Si(111), with one H on each top Si atom, etch step (*Si)GeF3 + H2O(g) → *SiH + GeF3(OH)(g) (H2O breaking the last Ge-Si back bond), 1.15 nm² cell; r2SCAN+rVV10; Ge-O distance at the transition state (a bond that the reaction forms): 1.89 Å; Si-H distance at the transition state (a bond that the reaction forms): 1.74 Å; scissile O–H bond length in the transition structure: 1.40 angstrom; scissile Ge–Si bond length in the transition structure: 2.75 angstrom; lower limit for the imaginary reaction-coordinate frequency of the activated complex: 1149 1/cm